Calculated properties

- bare Mo(110) vs. amorphous Si3N4 (4.3 nm⁻² NH2, 4.3 nm⁻² NH), initial uptake of Mo(CO)6 after the inhibitor benzotriazole (100 Pa; a full layer wherever it stays), precursor pressure at the surface 10 Pa: transition-state theory on rev-vdW-DF2//r²SCAN+rVV10 (no better than guessing on published processes) (remark: this method missed its lab check on sticking probabilities; first steps on ideal surfaces, not a film's selectivity; one patch of a glass that a learned potential made; the limits are for a further step that takes 1 s or no time; the slab has a lower form; this approach missed its lab check on selectivity; uptake on Mo(110) is rough) lower limit of log10 of the uptake rate on Mo(110) over that on Si3N4 (250 °C) 14.3, lower limit of log10 of the uptake rate on Mo(110) over that on Si3N4 (350 °C) 9.6, upper limit of log10 of the uptake rate on Mo(110) over that on Si3N4 (250 °C) 17.7, upper limit of log10 of the uptake rate on Mo(110) over that on Si3N4 (350 °C) 15.2